Calculated properties

Cl6K2Si (Fm-3m) by WC -> cell volume per atom 24.7 Å³ per atom
H6PdRb2 (Fm-3m), under uniaxial strain of +1.6% in the [110] direction by PBEsol -> static dielectric constant 5.9